Simulation summary

Compound & Space group & System & Theory & Result \\
\hline
ordered Ta$_{0.5}$Nb$_{0.5}$Mo$_4$ & Cmmm & biaxially strained by +1% in the (001) plane & DFT-HSE06 & strain-induced change in total energy 3.976 meV/atom; average in-plane stress (σ$_{xx}$ + σ$_{yy}$)/2 (tensile > 0) 4.147 GPa \\
Hg4Se3S & Amm2 & -4.5% uniaxial strain along [010], other dimensions held & DFT-r2SCAN & strain-induced change in total energy 11.86 meV/atom; uniaxial stress (+ tensile, − compressive) -2.835 GPa \\
rock-salt AlN & - & biaxially strained by -2.4% in the (001) plane & PET-OMat-S (machine-learned potential) & strain-induced change in total energy 13.81 meV/atom; average in-plane stress (σ$_{xx}$ + σ$_{yy}$)/2 (tensile > 0) -11.93 GPa \\
SrBi2O6 & P-31m & +4.5% biaxial strain in the (10-10) plane & SCAN+rVV10 & strain-induced change in total energy 22.44 meV/atom; average in-plane stress (σ$_{xx}$ + σ$_{yy}$)/2 (tensile > 0) 5.035 GPa \\
zinc-blende ZnTe & - & biaxially strained by +0.75% in the (111) plane & Stillinger-Weber (force field) & strain-induced change in total energy 0.861 meV/atom; average in-plane stress (σ$_{xx}$ + σ$_{yy}$)/2 (tensile > 0) 0.652 GPa \\
Sc$_3$As$_2$S & Immm & (100)-plane biaxial strain: -3%, cell clamped out of plane & DFT (LDA) & strain-induced change in total energy 28.15 meV/atom; average in-plane stress (σ$_{xx}$ + σ$_{yy}$)/2 (tensile > 0) -8.754 GPa \\
tetragonal InAgS$_2$ & - & [100] axis strained by +2%, remaining dimensions unchanged & SevenNet-0 (machine-learned potential) & strain-induced change in total energy 1.860 meV/atom; uniaxial stress (+ tensile, − compressive) 1.156 GPa \\
ordered Sc$_{0.5}$Al$_{0.5}$N & P3m1 & (11-20)-plane biaxial strain: +2%, cell clamped out of plane & DFT-PBEsol & strain-induced change in total energy 10.17 meV/atom; average in-plane stress (σ$_{xx}$ + σ$_{yy}$)/2 (tensile > 0) 6.670 GPa \\
Co3N & P6322 & -2.25% biaxial strain in the (11-20) plane & PET-OMat-S (machine-learned potential) & strain-induced change in total energy 9.938 meV/atom; average in-plane stress (σ$_{xx}$ + σ$_{yy}$)/2 (tensile > 0) -7.534 GPa \\
BaGaAlSe4 & P4/nbm & -0.75% biaxial strain in the (001) plane & rVV10 & strain-induced change in total energy 0.634 meV/atom; average in-plane stress (σ$_{xx}$ + σ$_{yy}$)/2 (tensile > 0) -0.471 GPa \\
Al$_3$Ga$_4$P$_3$Sb$_4$ & R3m & +6.75% [0001]/[1-100] shear strain & r2SCAN+D4 & strain-induced change in total energy 12.87 meV/atom; shear stress 2.501 GPa \\
FePd2Cu & P4/mmm & -0.75% uniaxial strain along [001] & EAM (force field) & strain-induced change in total energy 0.118 meV/atom; uniaxial stress (+ tensile, − compressive) -0.366 GPa \\
AgBC$_4$N$_4$ & P-43m & ε_[111] = +2.25%, uniaxial & DFT (LDA) & strain-induced change in total energy 0.388 meV/atom; uniaxial stress (+ tensile, − compressive) 0.315 GPa \\
ordered In$_{0.25}$Al$_{0.5}$Ga$_{0.25}$As$_{0.5}$Sb$_{0.5}$ & Pm & biaxially strained by +1.5% in the (010) plane & PET-OMAD-S (machine-learned potential) & strain-induced change in total energy 3.937 meV/atom; average in-plane stress (σ$_{xx}$ + σ$_{yy}$)/2 (tensile > 0) 1.546 GPa \\
MgZnSSe & R3m & +3% biaxial strain in the (10-10) plane, other dimensions held & DFT-PBEsol & strain-induced change in total energy 16.55 meV/atom; average in-plane stress (σ$_{xx}$ + σ$_{yy}$)/2 (tensile > 0) 3.692 GPa \\
ZnO & F-43m & +4.5% uniaxial strain along [001] & TM & strain-induced change in total energy 4.078 meV/atom; uniaxial stress (+ tensile, − compressive) 2.891 GPa \\